DFT results

When ReTe2 in P-1, #2 is calculated with HSE06, the calculated energy gap is 0.90 eV. When Sr4IrO6(13-41) in R-3c, #167 is calculated with r2SCAN (remark: may be polar), the E_surf is 1.13 J/m2.